First-principles data

* lone Sb ad-atom on Ti(0001): DFT-PBEsol (remark: the program warned about an electronic state) distance to the nearest Ti atom (at the easiest hop's saddle) 2.66 Å, height above the clean surface's outermost atom (at the easiest hop's saddle) 2.12 Å, magnitude of its Hirshfeld spin moment (at the easiest hop's saddle) 0.01 μB